F_O in BiSbSiO₆ [P312] was studied in the study of a defect in HSE06 (with r²SCAN's lattice and size correction), where its EC − ED of the dopant (HSE06) equals 1.17 eV, its defect acceptor charge transition level (CTL) relative to EV from the HSE06 hybrid functional equals 3.03 eV and its distance of the deepest charge transition level from the closer band edge, calculated with HSE06 equals 1.17 eV.